| compound | symmetry | case | lab value | functional | remark | γ_surf [J m⁻²] |
|---|---|---|---|---|---|---|
| rock-salt SrO | Fm-3m | (110) surface, 7.2 Å film | - | DFT-PBEsol | - | 1.18 |
| (010) orthorhombic nickel monophosphide surface | No. 61 | slab thickness = 3.4 Å | - | DFT-PBEsol | - | 0.89 |
| (010) fergusonite lanthanum niobate surface | No. 15 | slab thickness = 17.1 Å | - | DFT-PBE | doubtful: it includes the strain energy of another functional's geometry | 0.91 |
| AgCu | P3m1 | (11-20) surface, 4.1 Å film | - | DFT (LDA) | doubtful: it includes the strain energy of another functional's geometry | 1.50 |
| (100) tetragonal Ge1 Si1 W1 surface | No. 107 | slab thickness = 8.1 Å | - | MACE-MPA-0 (machine-learned potential) | - | 2.26 |
| (100) tetragonal indium bismuthide surface | No. 129 | slab thickness = 14.9 Å | - | PET-OMAD-S (machine-learned potential) | - | 0.45 |
| (001) tetragonal γ-lithium aluminate surface | - | slab thickness = 7.8 Å | - | revTPSS | doubtful: it includes the strain energy of another functional's geometry | 1.67 |
| (001) copper surface | - | slab thickness = 19.6 Å | Cu (Fm-3m): mean surface energy = 1.72 J/m² (solid at melting point) | PET-OMat-S (machine-learned potential) | - | 1.60 |
| (111) alpha-chromium surface | - | slab thickness = 7.3 Å | Cr (bcc, Im-3m): mean surface energy = 2.2 J/m² | PET-OMat-S (machine-learned potential) | - | 3.59 |
| (10-10) trigonal Al2 Ga1 Li3 O6 surface | No. 157 | slab thickness = 13.9 Å | - | PW91 | doubtful: it includes the strain energy of another functional's geometry | 1.12 |
| (001) rocksalt titanium carbide surface | No. 225 | slab thickness = 6.5 Å | TiC (Fm-3m): mean surface energy = 1.19 J/m² (polycrystal) | DFT (LDA) | doubtful: it includes the strain energy of another functional's geometry | 2.22 |
| (100) orthorhombic Cu2 Mg1 O3 surface | No. 59 | slab thickness = 6.1 Å | - | DFT-PBE | - | 0.79 |
| (001) B20 RhSn surface | - | slab thickness = 5.1 Å | - | DFT-PBEsol | - | 1.18 |
| MgZnF4 | Cmmm | (100) surface, 10.1 Å film | - | SevenNet-l3i5+D3(BJ) (machine-learned potential) | - | 0.68 |
| (010) orthorhombic Al1 In1 N2 surface | No. 26 | slab thickness = 17.4 Å | - | DFT (LDA) | doubtful: it includes the strain energy of another functional's geometry | 1.71 |
| (010) monoclinic hafnium titanate surface | No. 14 | slab thickness = 9.5 Å | - | MACE-MPA-0 (machine-learned potential) | - | 0.81 |